{"compound": "La3CuO6", "space_group": "No. 10", "method": "MACE-MPA-0+D3(BJ) (machine-learned potential)", "remark": "without LO-TO splitting", "highest zone-center phonon frequency [cm-1]": 595}
{"compound": "FrLuSe2", "space_group": "No. 166", "method": "PBEsol", "remark": "without LO-TO splitting", "highest zone-center phonon frequency [cm-1]": 167}
{"compound": "Ag2SiSeTe2", "space_group": "Cmc21", "method": "PBEsol", "remark": "without LO-TO splitting", "highest zone-center phonon frequency [cm-1]": 368}
{"compound": "Pt4Cu", "space_group": "R-3m", "method": "PET-OMat-S (machine-learned potential)", "remark": "without LO-TO splitting", "highest zone-center phonon frequency [cm-1]": 234}
{"compound": "Sc3SiSe", "space_group": "No. 11", "method": "PBEsol", "remark": "without LO-TO splitting", "highest zone-center phonon frequency [cm-1]": 312}
{"compound": "Ta2IrAl3", "space_group": "No. 194", "method": "PET-OMat-S (machine-learned potential)", "remark": "without LO-TO splitting", "highest zone-center phonon frequency [cm-1]": 521}
{"compound": "Li2RaGeSe4", "space_group": "No. 121", "method": "PBEsol", "remark": "without LO-TO splitting", "highest zone-center phonon frequency [cm-1]": 303}
{"compound": "KAgInCl6", "space_group": "No. 5", "method": "PBEsol", "remark": "without LO-TO splitting", "highest zone-center phonon frequency [cm-1]": 283}
{"compound": "BaCaAg2Zn2", "space_group": "No. 164", "method": "PBEsol", "remark": "without LO-TO splitting", "highest zone-center phonon frequency [cm-1]": 188}
{"compound": "SbPS4", "space_group": "No. 20", "method": "LDA", "remark": "without LO-TO splitting", "highest zone-center phonon frequency [cm-1]": 615}
{"compound": "Hf2TiIrO8", "space_group": "No. 35", "method": "SevenNet-0 (machine-learned potential)", "remark": "without LO-TO splitting", "highest zone-center phonon frequency [cm-1]": 727}
{"compound": "TiVInC", "space_group": "No. 186", "method": "MACE-MPA-0 (machine-learned potential)", "remark": "without LO-TO splitting", "highest zone-center phonon frequency [cm-1]": 534}
{"compound": "Ti3Cu4Si2", "space_group": "No. 189", "method": "PBEsol", "remark": "without LO-TO splitting", "highest zone-center phonon frequency [cm-1]": 389}
{"compound": "SnGeTe3", "space_group": "No. 162", "method": "LDA", "remark": "without LO-TO splitting", "highest zone-center phonon frequency [cm-1]": 274}
{"compound": "Ti5TaN6", "space_group": "C2/m", "method": "PBEsol", "remark": "without LO-TO splitting", "highest zone-center phonon frequency [cm-1]": 615}
{"compound": "ZnPSeS2", "space_group": "No. 12", "method": "PET-OMAD-S+D3(BJ) (machine-learned potential)", "remark": "without LO-TO splitting", "highest zone-center phonon frequency [cm-1]": 560}
{"compound": "HfNbCSn", "space_group": "No. 164", "method": "MACE-MPA-0 (machine-learned potential)", "remark": "without LO-TO splitting", "highest zone-center phonon frequency [cm-1]": 482}
{"compound": "YAlCO", "space_group": "No. 166", "method": "MACE-MPA-0 (machine-learned potential)", "remark": "without LO-TO splitting", "highest zone-center phonon frequency [cm-1]": 653}
{"compound": "Au2SiTe4", "space_group": "No. 121", "method": "PBEsol", "remark": "without LO-TO splitting", "highest zone-center phonon frequency [cm-1]": 331}
{"compound": "Ti2Ta4Nb", "space_group": "P-1", "method": "PBEsol", "remark": "without LO-TO splitting", "highest zone-center phonon frequency [cm-1]": 203}
{"compound": "Ca3Mg4", "space_group": "No. 176", "method": "PET-OMat-S (machine-learned potential)", "remark": "without LO-TO splitting", "highest zone-center phonon frequency [cm-1]": 198}
{"compound": "HfAu2Al", "space_group": "P63/mmc", "method": "PBEsol", "remark": "without LO-TO splitting", "highest zone-center phonon frequency [cm-1]": 293}
{"compound": "ZrTi2Mn", "space_group": "P4/mmm", "method": "PET-OMat-S (machine-learned potential)", "remark": "without LO-TO splitting", "highest zone-center phonon frequency [cm-1]": 294}
{"compound": "VCo3Ni3", "space_group": "No. 176", "method": "SevenNet-l3i5 (machine-learned potential)", "remark": "without LO-TO splitting", "highest zone-center phonon frequency [cm-1]": 298}
{"compound": "ordered ZnSe0.4Te0.6", "space_group": "No. 44", "method": "PBEsol", "remark": "without LO-TO splitting", "highest zone-center phonon frequency [cm-1]": 215}
{"compound": "In4GaAs2Sb3", "space_group": "No. 119", "method": "PET-MAD-S 1.6 (machine-learned potential)", "remark": "without LO-TO splitting", "highest zone-center phonon frequency [cm-1]": 231}
{"compound": "Sc3RuPd2", "space_group": "No. 123", "method": "PET-OMAD-S (machine-learned potential)", "remark": "without LO-TO splitting", "highest zone-center phonon frequency [cm-1]": 298}
{"compound": "Mg3RhCu2", "space_group": "No. 164", "method": "PBEsol", "remark": "without LO-TO splitting", "highest zone-center phonon frequency [cm-1]": 297}
{"compound": "NbWB", "space_group": "No. 63", "method": "PET-OMAD-S (machine-learned potential)", "remark": "without LO-TO splitting", "highest zone-center phonon frequency [cm-1]": 588}
{"compound": "SrAg4", "space_group": "I4/mmm", "method": "PET-OMAD-S (machine-learned potential)", "remark": "without LO-TO splitting", "highest zone-center phonon frequency [cm-1]": 178}
{"compound": "CoPt2Cu", "space_group": "No. 139", "method": "PBEsol", "remark": "without LO-TO splitting", "highest zone-center phonon frequency [cm-1]": 237}
{"compound": "La2PtCuGe4", "space_group": "No. 38", "method": "PBEsol", "remark": "without LO-TO splitting", "highest zone-center phonon frequency [cm-1]": 249}